At the DFT (r2SCAN) level, an O atom (bonded to 3 Ga; 2.64 Å from the defect) (the higher in shift of 2 such) at an O vacancy with one H 4.0 Å away (charge +1; as H on metal; the missing O was bonded to 3 Ga; the metals nearest to the vacant site are Ga at 1.7 Å, Ga at 2.1 Å, Ga at 2.4 Å, Ga at 3.0 Å and Ga at 3.4 Å) in Ga-Zn-O in the amorphous phase (Ga:Zn at. ratio 5:1) (remark: not checked against measurements; a learned potential made the glass; includes a lasting rearrangement of the glass; without the cell's charged background, about 0.2 eV higher per unit of positive charge; with the core hole its sign may differ) shows an initial-state O 1s binding-energy shift (relative to its element's mean in the defect-free film) of 0.38 eV and an initial-state O 1s binding-energy shift (relative to the same atom without the defect) of 0.52 eV. At the rev-vdW-DF2 level, the formation of N(CH3)2* and NH2* from (CH3)2NNH2* on ruthenium (0001) precovered with NH at an areal density of 9.8 × 10¹⁴ cm⁻² (A = 1.02 nm²) (remark: this method missed its lab check on clean surfaces' barriers; the layer rearranges into a higher form than its reference, and a lower one may exist; it binds differently on the clean surface) shows an energy of the transition state less that on the clean surface, both relative to the gas of 1.53 eV. At the RPBE at r2SCAN's lattice level, a Ga–N defect pair (GaHf–NO) in ZrHfO$_4$ [Pc] (polar orthorhombic phase, Hf and Zr in alternate (001) planes, charge +1, at a 3-fold site of O, C1 symmetry, local vibrational mode: the only one, mainly a stretch of O-N) (remark: its lab check passed, but had no case like this) shows a harmonic wavenumber of 981 cm-1. At the PBE0-D3(BJ)//ωB97X-D3(BJ) level, the gas-phase dissociative electron attachment e⁻ + PtCl2(tmeda) → PtCl2⁻ + tmeda (tmeda: tetramethylethylenediamine) (remark: not checked against measurements) shows a thermochemical threshold energy at 0 K of -0.17 eV. According to rev-vdW-DF2, monolayer HfSSe on monolayer HfS$_2$, S-Hf-Se from the bottom, in AbC AbC stacking (site order bottom to top, uppercase = anion, coherently strained layers) (remark: not checked against measurements; sensitive to the choice of valence shells) has an interlayer spacing between the facing atomic planes of 2.946 Å. According to harmonic transition-state theory on r2SCAN+rVV10//rev-vdW-DF2, the reaction Rh(acac)(cod)* → Rh(cyclo[CH2CH2CHCHCH2CHCHCH])(acac)* + H* on Rh(211) (acac: acetylacetonate, cod: 1,5-cyclooctadiene) (remark: the same calculation in rev-vdW-DF2 missed its lab check on barriers; an adsorbate's ring lies on the surface, and has nearly left its metal; the slab's lower magnetic state isn't used) has a log10 of the backward rate constant in s⁻¹ (300 °C, per site at unit coverages) of 1.8. According to PW6B95-D3(BJ)//ωB97X-D3(BJ), the gas-phase protolysis SiCl4 + CH3C(O)OH → SiCl3OC(CH3)(O) + HCl has a reaction enthalpy at 298 K of 0.3 kJ/mol. According to ωB97M-V//r2SCAN+rVV10, the NH$_2$/GaSb(110) adsorption system with a bare substrate (associative (non-dissociative) adsorption at 0.63 nm⁻²) (remark: the same calculation in r2SCAN+rVV10 missed its lab check) has an adsorption energy (negative if bound) of -2.07 eV. According to r2SCAN on r2SCAN+rVV10 geometries, a C atom (in C2H6In; bonded to 3 H and In; one of 2 alike) of the adsorbed product of the step N-H* + InMe3 → N-InMe2* + CH4 on fully NH-covered TiN(111), with NH on the N sites that continue the bulk lattice (coverage = 1.08/nm2) (remark: an idealized termination; the product may have lower forms; the hole is probably overscreened in this small cell) has a Bader charge of C (with the core hole, counting its charge) of -1.24 e and an adsorbate's gain of Bader electrons with the core hole (which overstates the charge transfer) of 0.52. At the HSE06//r2SCAN+rVV10 level, the removal of one surface atom as SiHF2(g) on 4H-SiC(0001), with one H on each top Si atom, after adsorbing 6.1 HF per nm² (0.98 nm² cell) (remark: not checked against measurements; a rebuilt layer, which a real surface needn't reach; an upper bound; on the hexagonally stacked one of this polytype's two terraces) shows a removal energy (at the easiest site found, with any ligands taken from the surface) of 2.81 eV. At the harmonic transition-state theory on optB88-vdW//rev-vdW-DF2 level, ZrCl$_4$* + AlI$_3$* → AlClI$_3$* + ZrCl$_3$* on the Al-terminated D023 ZrAl$_3$(110) surface (remark: the same calculation in rev-vdW-DF2 missed its lab check on barriers; a lower path, on which other bonds change too, may exist; a much lower path may exist; further bonds break past the saddle) shows a log10 of the forward rate constant in s⁻¹ (200 °C, per site at unit coverages) of -9.0, a log10 of the forward rate constant in s⁻¹ (300 °C, per site at unit coverages) of -5.1, a log10 of the forward rate constant in s⁻¹ (400 °C, per site at unit coverages) of -2.3 and a log10 of the backward rate constant in s⁻¹ (300 °C, per site at unit coverages) of 6.9. At the harmonic transition-state theory on rev-vdW-DF2 level, AlH(CH$_3$)$_2$(ads) → AlH(CH$_3$)(ads) + CH$_3$(ads) on iPr-dad-precovered Al/Ni-terminated NiAl(110) (1.2 iPr-dad per nm²) (1.64 nm² cell, iPr-dad: 1,4-diisopropyl-1,4-diazabutadiene) (remark: this method missed its lab check on clean surfaces' barriers) shows a log10 of the forward rate constant in s⁻¹ (200 °C) of 6.2, a log10 of the forward rate constant in s⁻¹ (300 °C) of 7.2, a log10 of the forward rate constant in s⁻¹ (400 °C) of 7.9, a log10 of the backward rate constant in s⁻¹ (300 °C, per site at unit coverages) of 11.7 and a log10 of the reaction probability per collision from the gas (300 °C, if the layer doesn't block it) of 0.0.